Computed values

β-Si3N4 (P63/m), C on Si's site next to O on N's site, charge 0, spin 1/2, on the N site with 3 Si at a mean 1.73 Å, about Cs symmetry, nucleus: N with 1 C at 1.44 Å and 2 Si at 1.77 Å, 1.44 Å from the atom with the most spin by DD-PBE0 on HSE06 geometries => isotropic ¹⁴N hyperfine coupling a -3.29 MHz, axial ¹⁴N hyperfine coupling b (A∥ = a + 2b) 3.89 MHz, net spin on the atom (in its Voronoi cell) 0.071 electrons
hexagonal GaN, nearest-neighbor Fe_{Ga}–H_{i} pair, charge 0, spin 2, about Cs symmetry, nucleus: N with 3 Ga at 1.92 to 1.94 Å and 1 Fe at 1.94 Å, 1.94 Å from the atom with the most spin by PBEsol on HSE06 geometries => isotropic ¹⁴N hyperfine coupling a 1.97 MHz, axial ¹⁴N hyperfine coupling b (A∥ = a + 2b) 0.63 MHz, quadrupole coupling eQVzz/h of ¹⁴N -1.13 MHz, net spin on the atom (in its Voronoi cell) 0.150 electrons